compound & case & theory & remark & result \\
\hline
the reaction AlH3(N(CH3)3)* → AlH3* + N(CH3)3* on Ru(0001) precovered with 13.8 Al per nm² & 1.02 nm² cell & optB88-vdW//rev-vdW-DF2 & the same calculation in rev-vdW-DF2 missed its lab check on clean surfaces' barriers; an adsorbed state may be short-lived; the surface itself rearranges; no saddle, as the path falls straight to the products & energy of the proposed path's top above the adsorbed reactant 0.24 eV \\
reaction IrCp(CO)2* → Ir(CO)2* + (Cp)* on Ir(211) precovered with 7.7 O per nm² & lateral cell area: 1.82 nm² & r²SCAN+rVV10//rev-vdW-DF2 & the same calculation in rev-vdW-DF2 missed its lab check on clean surfaces' barriers; an adsorbed state may be short-lived; the barrier may be too high, as the path starts above the reactants' lowest state; no saddle was found on the path & energy of the proposed path's top above the adsorbed reactant 0.31 eV \\
dissociation of adsorbed SiF$_{2}$I into adsorbed SiF$_{2}$ and I on the Si/Ti-terminated Ti$_{5}$Si$_{3}$(0001) surface & - & rev-vdW-DF2 & this method missed its lab check; the program warned about an electronic state; the barrier may be far too high, as the top wasn't joined to the reactant; no saddle, as the path falls straight to the products & energy of the proposed path's top above the adsorbed reactant 0.64 eV \\
reaction NiCp(NO)* → Ni(Cp)* + NO* on Ni-terminated δ-Ni2Si(100) (axes b < a < c) precovered with 4.8 I per nm² & lateral cell area: 1.05 nm² & optB88-vdW//rev-vdW-DF2 & the same calculation in rev-vdW-DF2 missed its lab check on clean surfaces' barriers; no saddle was found on the path & energy of the proposed path's top above the adsorbed reactant 0.26 eV; energy of the proposed path's top relative to the gas-phase reactant -1.24 eV \\
reaction Ni(CH2CHCH2)(Cp)* → Ni(Cp)* + CH2CHCH2* on Ni/Si-terminated NiSi(111) precovered with 7.8 Ni per nm² & lateral cell area: 1.16 nm² & optB88-vdW//rev-vdW-DF2 & the same calculation in rev-vdW-DF2 missed its lab check on clean surfaces' barriers; an adsorbed state may be short-lived; the barrier may be far too high, as the top wasn't joined to the reactant; a lower path, on which other bonds change too, may exist; no saddle, as the path falls straight to the products & energy of the proposed path's top above the adsorbed reactant 0.15 eV \\
the reaction SiFI3* → SiFI2* + I* on Si/Ti-terminated C54-TiSi2(131) (axes a < b < c) & - & r²SCAN+rVV10//rev-vdW-DF2 & the same calculation in rev-vdW-DF2 missed its lab check; an adsorbate has partly split; close to its periodic image, so may depend on the cell's size; it probably has a faster way to split; no saddle, as the path falls straight to the products; the top lies below the separated reactants or products & energy of the proposed path's top above the adsorbed reactant -0.01 eV \\
the reaction Al(C2H5)3* → Al(C2H5)2* + C2H5* on Al-terminated Al3Ti(110) precovered with 17.9 Ti per nm² & 1.4 nm² cell & r²SCAN+rVV10//rev-vdW-DF2 & the same calculation in rev-vdW-DF2 missed its lab check on clean surfaces' barriers; may include the slab's own magnetism; the program warned about an electronic state; an adsorbed state may be short-lived; it may split as it lands; no saddle, and the path may rise further & energy of the proposed path's top above the adsorbed reactant 0.03 eV \\
decomposition of SiH$_{2}$Cl* to SiHCl* and H* on the Sc/Si-terminated (010) surface of ScSi indexed with c < a < b & - & RPBE//rev-vdW-DF2 & the barrier may be far too high, as the top wasn't joined to the reactant; no saddle, as the path falls straight to the products & energy of the proposed path's top above the adsorbed reactant 0.64 eV \\
reaction SiH4* → SiH3* + H* on Si-terminated MnP-type RhSi(011) (axes b < a < c) precovered with 4.4 PF3 per nm² & lateral cell area: 1.58 nm² & RPBE//rev-vdW-DF2 & an adsorbed state may be short-lived; it may split as it lands; no saddle was found on the path; the reactant is unbound in this method, so this means little & energy of the proposed path's top above the adsorbed reactant 0.52 eV \\
dissociation of adsorbed SiH$_{3}$Cl into adsorbed SiH$_{2}$Cl and H on the Cl-covered, Si-terminated NbSi$_{2}$(10$\bar{1}$2) surface (9.1 Cl nm⁻²) & lateral cell area: 1.53 nm² & RPBE//rev-vdW-DF2 & the surface itself rearranges; the layer rearranges into a lower form than its reference; an adsorbed state may be short-lived; the layer has a lower arrangement that the search missed; counts from the reactant's rearranged layer; the top may be too high, as its layer is in a higher form than the reactant's; the search may have missed a lower arrangement of the layer; may include a further rebuilding of the surface; the barrier may be far too high, as the top wasn't joined to the reactant; no saddle, as the path falls straight to the products; the reactant is unbound in this method, so this means little & energy of the proposed path's top above the adsorbed reactant 1.01 eV \\
reaction AlH(Me-amd)* → Al(Me-amd)* + H* on Ni(111) & Me-amd: N,N'-dimethylacetamidinate & rev-vdW-DF2 & this method missed its lab check; no saddle, as the path falls straight to the products & energy of the proposed path's top above the adsorbed reactant 0.19 eV \\
reaction IrCl(CO)3* → IrCl(CO)2* + CO* on Si-terminated IrSi(011) (axes b < a < c) precovered with 7.6 I per nm² & lateral cell area: 1.57 nm² & rev-vdW-DF2 & this method missed its lab check on clean surfaces' barriers; no saddle was found on the path & energy of the proposed path's top above the adsorbed reactant 0.71 eV; energy of the proposed path's top relative to the gas-phase reactant 0.12 eV \\